gas-phase ligand exchange between SiH2I2 and SiF4 to form SiHFI2 and SiHF3 / PBE0-D3(BJ)//ωB97X-D3(BJ) (remark: not checked against measurements) / 298 K reaction enthalpy 13.4 kJ mol⁻¹
the gas-phase ligand exchange BHCl2 + AlH3 → BH2Cl + AlH2Cl / r2SCAN-D4//ωB97X-D3(BJ) (remark: not checked against measurements) / 298 K reaction enthalpy -72.9 kJ mol⁻¹
homogeneous gas-phase protolytic reaction between PtF6 and H2O2 producing Pt(OOH)F5 and HF / CCSD(T)//ωB97X-D3(BJ) (remark: the same calculation in ωB97M-V missed its lab check on transition metals' reaction enthalpies; a species has a lower, rearranged form; strong spin-orbit coupling is left out) / 298 K reaction enthalpy -181.6 kJ mol⁻¹
RhCl3 + (CH3)3CNH2 → Rh((CH3)3CNH)Cl2 + HCl (protonolysis, gas phase) / PBE0-D3(BJ)//ωB97X-D3(BJ) (remark: the same calculation in ωB97M-V missed its lab check on transition metals' reaction enthalpies; a ground state's spin is unsure) / 298 K reaction enthalpy -33.4 kJ mol⁻¹
homogeneous gas-phase protolytic reaction between Al(CH3O)F2 and CH3OH producing Al(CH3O)2F and HF / PW6B95-D3(BJ)//ωB97X-D3(BJ) / 298 K reaction enthalpy 45.1 kJ mol⁻¹
the gas-phase silylation WOF4 + SiH2Cl2 → WO(SiHCl2)F3 + HF / r2SCAN-D4//ωB97X-D3(BJ) (remark: not checked against measurements) / 298 K reaction enthalpy 141.8 kJ mol⁻¹
the gas-phase ligand exchange Ti(N(CH3)2)2Cl2 + Si2H6 → TiH(N(CH3)2)2Cl + SiH3SiH2Cl / ωB97M-V//ωB97X-D3(BJ) (remark: not checked against measurements) / 298 K reaction enthalpy 100.3 kJ mol⁻¹ / reaction Gibbs free energy (T = 100 °C, p = 1 bar) 93.7 kJ mol⁻¹ / reaction Gibbs free energy (T = 200 °C, p = 1 bar) 91.9 kJ mol⁻¹ / reaction Gibbs free energy (T = 300 °C, p = 1 bar) 90.0 kJ mol⁻¹ / reaction Gibbs free energy (T = 400 °C, p = 1 bar) 88.1 kJ mol⁻¹
the gas-phase silylation SiH2I2 + Si2Cl6 → SiHI2SiCl3 + SiHCl3 / CCSD(T)//ωB97X-D3(BJ) (remark: not checked against measurements) / 298 K reaction enthalpy -13.0 kJ mol⁻¹
the gas-phase abstraction Ir(EtCp)(CO)2 + Cl → Ir(cyclo[C(CHCH3)CHCHCHCH])(CO)2 + HCl / ωB97M-V//ωB97X-D3(BJ) (remark: this method missed its lab check on transition metals' reaction enthalpies) / 298 K reaction enthalpy -58.6 kJ mol⁻¹ / reaction Gibbs free energy (T = 100 °C, p = 1 bar) -72.5 kJ mol⁻¹ / reaction Gibbs free energy (T = 200 °C, p = 1 bar) -76.3 kJ mol⁻¹ / reaction Gibbs free energy (T = 300 °C, p = 1 bar) -80.2 kJ mol⁻¹ / reaction Gibbs free energy (T = 400 °C, p = 1 bar) -84.0 kJ mol⁻¹
MoI4 + CH3CH(CH3)OH → Mo(CH3CH(CH3)O)I3 + HI (protonolysis, gas phase) / PW6B95-D3(BJ)//ωB97X-D3(BJ) (remark: the same calculation in ωB97M-V missed its lab check on transition metals' reaction enthalpies) / 298 K reaction enthalpy 19.3 kJ mol⁻¹
the gas-phase protolysis In(CH3)2F + HF → In(CH3)F2 + CH4 / PW6B95-D3(BJ)//ωB97X-D3(BJ) / 298 K reaction enthalpy -81.9 kJ mol⁻¹
RuCl4 + HCl → RuHCl5 (gas phase, oxidative addition) / PW6B95-D3(BJ)//ωB97X-D3(BJ) (remark: the same calculation in ωB97M-V missed its lab check on transition metals' reaction enthalpies; a ground state's spin is unsure; spin-contaminated; a species has a lower, rearranged form) / 298 K reaction enthalpy 187.0 kJ mol⁻¹